Simulation summary

We ran HSE on I6 In1 Rh1 (#5) and found that its calculated band gap is 2.12 eV.

We ran r2SCAN+rVV10 on Ba4 Cu1 Mg1 Rh2 (#187) and found that its mean Bader charge (Ba) is 0.78 e, its mean Bader charge (Mg) is 1.11 e, its mean Bader charge (Rh) is -1.88 e and its mean Bader charge (Cu) is -0.47 e.

We ran HSE on Be1 Li2 O4 Pb1 (#82) and found that its calculated least direct gap is 3.10 eV, its calculated band gap with spin-orbit coupling is 3.10 eV and its calculated least direct gap with spin-orbit coupling is 3.10 eV.

When Ac1 B4 O12 V3 (#146) is calculated with r2SCAN+U, the field gradient Vzz (Ac) is -10.2 ×10²¹ V/m², the field gradient's asymmetry (Ac) is 0.00, the field gradient Vzz (V) is -10.2 ×10²¹ V/m², the field gradient's asymmetry (V) is 0.47, the quadrupole coupling size (V) is 12.9 MHz and the highest NQR line (V) is 2.69 MHz.

We ran r²SCAN on Hg11 K3 (#71) and found that its unscreened plasma energy of free electrons is 3.33 eV, its least unscreened plasma energy over polarisations is 2.89 eV, its lowest plasmon is 6.55 eV, its sunlight absorbed by an opaque piece is 46 %, its daylight through a 10 nm film is 29 % and its width of hyperbolic range is 0.00 eV.

When BaCuBi2 (Cmcm) is calculated with r2SCAN+rVV10, the mean interband ε2 from 800 to 2500 nm is 14.

We ran r²SCAN on As2 Au1 Sm1 (#62) and found that its states at the Fermi level per eV per atom of its element (Sm 5d) is 0.083, its states at the Fermi level per eV per atom of its element (Au 5d) is 0.034, its states at the Fermi level per eV per atom of its element (As 4s) is 0.013 and its states at the Fermi level per eV per atom of its element (As 4p) is 0.13.

When Mg2 Pd8 Zr1 (#12) is calculated with r²SCAN, the volume is 15.7 Å³/atom.

We ran r²SCAN on Gd1 K1 O8 Te2 (#63) and found that its electron mass (along a) is 0.43 m_e, its electron mass (along c) is 0.61 m_e and its electron mass (along b) is 0.66 m_e.

We ran r²SCAN on Mg1 O10 P2 Sn2 (#43) and found that its field gradient Vzz (Mg) is -3.26 ×10²¹ V/m², its field gradient's asymmetry (Mg) is 0.23, its quadrupole coupling size (Mg) is 15.7 MHz, its highest NQR line (Mg) is 4.66 MHz, its field gradient Vzz (Sn) is -19.7 ×10²¹ V/m² and its field gradient's asymmetry (Sn) is 0.19.

When Sr2Ga3Ge (Fmmm) is calculated with r²SCAN, the plasma frequency is 2.27 eV, the rms Fermi velocity is 4.75 ×10⁵ m/s, the resistivity times mean free path is 48.8 ×10⁻¹⁶ Ω m², the lowest plasma frequency is 1.92 eV, the highest plasma frequency is 2.49 eV and the resistivity times mean free path along best axis is 43.7 ×10⁻¹⁶ Ω m².

We ran r²SCAN on Hf3 Pd4 Zn4 (#71) and found that its volume is 16.1 Å³/atom.

We ran r²SCAN on Co2 Hf1 Zn1 Zr1 (#44) and found that its sizes of spin moments (with spin-orbit coupling, Co) is 0.88 μB.

When Ho2 Rb3 Sb1 Te6 (#12) is calculated with r2SCAN+rVV10 (remark: 4f levels left out), the energy above hull is 2 meV/atom and the density is 5.58 g/cm³.

We ran r²SCAN on Co2 Pd1 Sc4 (#166) and found that its shear modulus is 41.2 GPa, its Young's modulus is 106 GPa, its Poisson ratio is 0.29, its density is 5.39 g/cm³, its hydrostatic bulk modulus is 83.0 GPa and its universal anisotropy index is 1.0.

When Al1 Rh2 Ta1 (#123) is calculated with r²SCAN, the elastic constant (C11) is 416 GPa, the elastic constant (C12) is 128 GPa, the elastic constant (C13) is 169 GPa, the elastic constant (C33) is 370 GPa, the elastic constant (C44) is 134 GPa and the elastic constant (C66) is 86.8 GPa.